Calculations on Ni5Pd2Pt2 (C2/m) with PBEsol (remark: without LO-TO splitting) yield a highest Γ-point phonon frequency of 256 1/cm.
Calculations on Pb3SnS2Se2 (P4/mmm) with PBEsol (remark: without LO-TO splitting) yield a highest Γ-point phonon frequency of 178 1/cm.
With PBEsol, we obtain for InTa2Se2S2 (Imm2) (remark: without LO-TO splitting) a highest Γ-point phonon frequency of 355 1/cm.
Calculations on HfTeH2 (R3m) with SevenNet-l3i5 (machine-learned potential) (remark: without LO-TO splitting) yield a highest Γ-point phonon frequency of 1315 1/cm.
Calculations on GaIn2Sc2N5 (Immm) with SevenNet-l3i5 (machine-learned potential) (remark: without LO-TO splitting) yield a highest Γ-point phonon frequency of 601 1/cm.
Calculations on Au4PtY5 (P4/mmm) with PBEsol (remark: without LO-TO splitting) yield a highest Γ-point phonon frequency of 187 1/cm.
With MACE-MPA-0 (machine-learned potential), we obtain for InRbP (C2/m) (remark: without LO-TO splitting) a highest Γ-point phonon frequency of 242 1/cm.
With rVV10, we obtain for YInSe3 (P3m1) (remark: without LO-TO splitting) a highest Γ-point phonon frequency of 227 1/cm.
With PBEsol, we obtain for NiRh2Cs2S4 (Fmmm) (remark: without LO-TO splitting) a highest Γ-point phonon frequency of 391 1/cm.
With PBEsol, we obtain for B3N2P (I-4m2) (remark: without LO-TO splitting) a highest Γ-point phonon frequency of 1034 1/cm.
With PET-OMat-S (machine-learned potential), we obtain for Mn2ZnGa (Fm-3m) (remark: without LO-TO splitting) a highest Γ-point phonon frequency of 237 1/cm.
With SevenNet-l3i5 (machine-learned potential), we obtain for YFeB (P4/nmm) (remark: without LO-TO splitting) a highest Γ-point phonon frequency of 616 1/cm.
With PBEsol, we obtain for Ni5Ru (Pmmn) (remark: without LO-TO splitting) a highest Γ-point phonon frequency of 283 1/cm.
Calculations on Rh2FeGe (I4/mmm) with r²SCAN (remark: without LO-TO splitting) yield a highest Γ-point phonon frequency of 229 1/cm.
With PET-MAD-S 1.6 (machine-learned potential), we obtain for Sn6In2CuAu3 (P-3m1) (remark: without LO-TO splitting) a highest Γ-point phonon frequency of 157 1/cm.
With SevenNet-0 (machine-learned potential), we obtain for AlFeMnMoV (R3m) (remark: without LO-TO splitting) a highest Γ-point phonon frequency of 314 1/cm.
With MACE-MPA-0 (machine-learned potential), we obtain for Ni2MgP2 (I4/mmm) (remark: without LO-TO splitting) a highest Γ-point phonon frequency of 491 1/cm.
Calculations on Ga4InP2As3 (I-4m2) with PBEsol (remark: without LO-TO splitting) yield a highest Γ-point phonon frequency of 346 1/cm.
Calculations on In2Rh4LaCa (P-6m2) with PBEsol (remark: without LO-TO splitting) yield a highest Γ-point phonon frequency of 215 1/cm.
Calculations on Ga2InPSb2 (Cm) with PET-OMAD-S (machine-learned potential) (remark: without LO-TO splitting) yield a highest Γ-point phonon frequency of 332 1/cm.
Calculations on Nb5Ta8 (P-1) with PBEsol (remark: without LO-TO splitting) yield a highest Γ-point phonon frequency of 192 1/cm.
With PBEsol, we obtain for BaAu2AgGa (I-4m2) (remark: without LO-TO splitting) a highest Γ-point phonon frequency of 144 1/cm.
Calculations on CuRhZrSi2 (I-4m2) with PBEsol (remark: without LO-TO splitting) yield a highest Γ-point phonon frequency of 518 1/cm.
Calculations on Sc8C2N3 (C2/m) with PET-OMAD-S (machine-learned potential) (remark: without LO-TO splitting) yield a highest Γ-point phonon frequency of 572 1/cm.